Calculated properties

YFe3Ga2 (P6/mmm) by r2SCAN → width of hyperbolic range 0.00 eV, mean interband ε2 from 800 to 2500 nm 34
La2Ni4PdGe3 (P-4m2) by r2SCAN → width of hyperbolic range 0.00 eV, mean interband ε2 from 800 to 2500 nm 29